Simulation summary

1. monoclinic HfO₂ [P2₁/c, No. 14], arsenic dopant on an oxygen site, O site with Hf coordination number 3 and average bond distance 2.08 Å, supercell moment 0 μB for charge +3, 1 μB for charge +2, metastable atomic arrangement for charge +3: DD-r²SCAN + one-dimensional multiphonon theory with HSE06 coupling (remark: it has rearranged away from the named sites; one charge is never the lowest (negative U); other routes probably dominate; depends on where the coupling is taken; such values missed their lab check badly, and real capture can be far faster) direct MPE electron capture cross section at 300 K (initial charge +3) 7.5e-22 cm²
2. 4H-SiC, manganese dopant on a silicon site, Si(h) site, total magnetization 4 μ_B (q = -1) and 5 μ_B (q = -2): HISS + one-dimensional multiphonon theory with HSE06 coupling (remark: from an extrapolated curve; other routes probably dominate; such values missed their lab check badly, and real capture can be far faster) hole capture cross-section σ_p at 300 K via direct multiphonon emission, defect charge q = -2 before capture 4.7e-24 cm²
3. wurtzite GaN [P63mc], interstitial Mo, net spin 0 μB at charge +4 and 1 μB at charge +3, in a metastable form at charge +3: DD-r²SCAN + one-dimensional multiphonon theory with HSE06 coupling (remark: a lower electronic state was found; the repulsion is overstated; such values missed their lab check badly, and real capture can be far faster) hole capture cross-section σ_p at 300 K via direct multiphonon emission, defect charge q = +3 before capture 2.5e-21 cm²
4. beta-Si₃N₄, iridium interstitial, net magnetization 1 μB (q = -2), 0 μB (q = -3), metastable geometry for q = -2: HSE06 + one-dimensional multiphonon theory (remark: one charge is never the lowest (negative U); the carrier changes its orbital on the way; the repulsion is overstated; depends on where the coupling is taken; such values missed their lab check badly, and real capture can be far faster) direct MPE electron capture cross section at 300 K (initial charge -2) 3e-22 cm², direct MPE electron capture cross section at 150 K (initial charge -2) 3.8e-24 cm², direct MPE electron capture cross section at 450 K (initial charge -2) 2.9e-21 cm², nonradiative electron capture coefficient at 300 K, direct multiphonon emission, for a center initially in charge state -2 4.2e-15 cm³/s, activation energy of the electron capture cross-section near 300 K, charge state -2 0.15 eV